Computed values

monoclinic ZrO2 (space group P21/c), Sr_{Zr}-V_{O} pair, charge 0, on the O site with 3 Zr at 2.05 to 2.16 Å, atom: O with 2 Zr at 1.96 to 2.07 Å and 1 Sr at 2.28 Å, 2.3 Å from the defect by HSE06 ΔSCF on r²SCAN geometries (remark: such values missed their lab check) → O 1s binding energy shift with respect to the corresponding site in the pristine bulk -0.62 eV, O 1s core-level shift with respect to the site-averaged pristine bulk value -0.87 eV
diffusion of subsurface F toward the Sc-terminated ScSi(010) surface, axes c < a < b, the most weakly bound atom of an adsorbed layer of 5.2 F atoms/nm² (3 per cell), with the others left on the surface, from its most stable site up to 2.15 Å deep to that on the surface by RPBE on rescaled rev-vdW-DF2 geometries (remark: not checked against measurements; a lower route may have been missed; the saddle leads to a state with another adatom moved) → overall barrier height excluding zero-point energy 0.13 eV